Simulation summary

According to r2SCAN meta-GGA, 90° Shockley partial dislocation with an As interstitial in Si (space group Fd-3m) (Burgers vector 1/6⟨112⟩, line along ⟨110⟩, glide plane (111), core structure: glide set, with the double-period reconstruction, one defect per 15.4 Å of line) (remark: this method missed its lab check; the core shifts or is rebuilt, so it depends on the defects' spacing) has a binding energy to the dislocation (positive if they attract, charge 0) of 2.94 eV and a binding energy to the dislocation (positive if they attract, charge +1) of 2.89 eV.
At the r2SCAN meta-GGA level, phosphorus replacing carbon at the silicon-core 90° Shockley partial basal dislocation in SiC (space group P6_3mc) (4H polytype, Burgers vector 1/3⟨1-100⟩, line along ⟨11-20⟩, glide plane (0001), core structure: glide set, with the double-period reconstruction, one defect per 12.3 Å of line) (remark: this method missed its lab check in Si) shows a binding energy to the dislocation (positive if they attract, charge +1) of 1.65 eV.
At the r2SCAN meta-GGA level, O_As at the As core of the perfect 60° dislocation in GaAs (space group F-43m) (Burgers vector 1/2⟨110⟩, line along ⟨110⟩, glide plane (111), core structure: glide set, with a 5/7 ring and a single period, one defect per 16.0 Å of line) (remark: this method missed its lab check in Si; the core shifts or is rebuilt, so it depends on the defects' spacing; includes the potential of a charged line, which depends on the cell) shows a binding energy to the dislocation (positive if they attract, Fermi level 0.16 eV above the valence band) of 1.83 eV and a binding energy to the dislocation (positive if they attract, Fermi level 0.72 eV above the valence band) of 2.09 eV.